Calculated properties

crystal, space group, case, theory, remark, result
FeTa2S6, Cm, -, r2SCAN with spin–orbit coupling, "The undoped crystal's own electrons and holes change the coefficient by 10 μV/K or more up to 10¹⁸ per cm³ at 900 K, and the second set's often at heavier doping and lower temperature too. Those values hang on the gap, and on giving electrons and holes the same relaxation time. r2SCAN usually makes a gap too narrow. HSE06 gives these bands a gap of 1.79 eV", "undoped thermopower at 600 K with ∇T along the direction of best electrical conduction 61 μV K⁻¹; undoped thermopower at 900 K with ∇T along the direction of best electrical conduction 65 μV K⁻¹; thermopower S at 600 K (undoped, direction of second-highest electrical conductivity) 91 μV K⁻¹; thermopower S at 900 K (undoped, direction of second-highest electrical conductivity) 75 μV K⁻¹; Seebeck coefficient α without doping (third most conductive axis, T = 600 K) -860 μV K⁻¹; Seebeck coefficient α without doping (third most conductive axis, T = 900 K) -545 μV K⁻¹"
In₄Cu₃AgTe₈, "P1, triclinic", -, HSE06 with spin–orbit coupling, -, largest principal value of the undoped σ/τ tensor at 600 K 0.0020 ×10¹⁸ per Ω m s; largest principal value of the undoped σ/τ tensor at 900 K 0.040 ×10¹⁸ per Ω m s; undoped conductivity-to-relaxation-time ratio in the second most conductive principal direction at 600 K 0.0019 ×10¹⁸ per Ω m s; undoped conductivity-to-relaxation-time ratio in the second most conductive principal direction at 900 K 0.039 ×10¹⁸ per Ω m s; undoped σ/τ along the least conducting axis at 600 K 0.0017 ×10¹⁸ per Ω m s; undoped σ/τ along the least conducting axis at 900 K 0.035 ×10¹⁸ per Ω m s
AlGaCu₂Te₄, "I4̄2m, tetragonal", positive charge carriers (holes), r2SCAN with spin–orbit coupling, "The undoped crystal's own electrons and holes change the coefficient by 10 μV/K or more up to 10¹⁸ per cm³ at 600 K and up to 10¹⁹ at 900 K, and the second set's often at heavier doping and lower temperature too. Those values, of which some even have their sign reversed, hang on the gap, and on giving electrons and holes the same relaxation time. r2SCAN usually makes a gap too narrow. HSE06 gives these bands a gap of 0.88 eV", Seebeck coefficient at 900 K and a carrier concentration of 1e+18 cm⁻³ -73 μV K⁻¹; Seebeck coefficient at 900 K and a carrier concentration of 1e+19 cm⁻³ 210 μV K⁻¹; Seebeck coefficient at 900 K and a carrier concentration of 1e+20 cm⁻³ 234 μV K⁻¹; Seebeck coefficient at 900 K and a carrier concentration of 1e+21 cm⁻³ 107 μV K⁻¹
Y3ONSe2, C2/m, -, r2SCAN meta-GGA, -, mean Y on-site force constant 186 N/m; mean O on-site force constant 158 N/m; mean N on-site force constant 198 N/m; mean Se on-site force constant 102 N/m
GeSi, "P6̄m2, hexagonal", -, r2SCAN meta-GGA, -, ε_inf 12.8; ε_ion 0.00; RI 3.58; birefringence 0.175; R (below Eg) 0.317; αel 8.12 Å³ per formula unit
CaBa₃Ge₂O₈, "P3̄m1, trigonal", positive charge carriers (holes), HSE06 with spin–orbit coupling, "The holes are so heavy that they may hop rather than move in bands, which the calculation assumes", Seebeck coefficient at room temperature and a carrier concentration of 1e+18 cm⁻³ 767 μV K⁻¹; Seebeck coefficient at room temperature and a carrier concentration of 1e+19 cm⁻³ 569 μV K⁻¹; Seebeck coefficient at room temperature and a carrier concentration of 1e+20 cm⁻³ 371 μV K⁻¹; Seebeck coefficient at room temperature and a carrier concentration of 1e+21 cm⁻³ 178 μV K⁻¹
Cs2LiNbS4, P-1, -, r2SCAN+rVV10, -, rate of change of the top mode's frequency with pressure 7.3 cm-1/GPa; −d ln ω_max/d ln V 0.31; lowest mode gamma of vibrations at 50 cm-1 or higher 0.0; bulk modulus of elasticity 20 GPa
Bi₂Ge₃Te₆, "R3̄m, rhombohedral", -, r2SCAN+rVV10, has imaginary modes; without LO-TO splitting, highest-frequency Γ mode without LO–TO splitting 160 1/cm